Calculated properties

At the RPBE level, the (111) surface of Pt3Al [Pm-3m] (slab: large) shows an adsorption energy of H by RPBE of -0.50 eV, an adsorption energy of CO by RPBE of -1.63 eV and an adsorption energy of H less that of CO by RPBE of 1.13 eV.